Simulation summary

With optPBE-vdW, we obtain for SiSbTe3 (R-3, No. 148) a reciprocal of the direction-averaged inverse hole effective mass of 0.639 m0, a Hill-averaged shear modulus GH of 11.03 GPa, an aggregate Young's modulus Y (VRH) of 27.89 GPa, a c11 of 55.81 GPa and a c12 of 17.71 GPa.

Calculations on copper indium diselenide (I-42m, No. 121) with PBEsol+D3(BJ) yield a reciprocal of the direction-averaged inverse hole effective mass of 3.001 m0. Measurements on CuInSe2 (chalcopyrite, I-42d) find a hole mass of 0.71 m_e (300 K).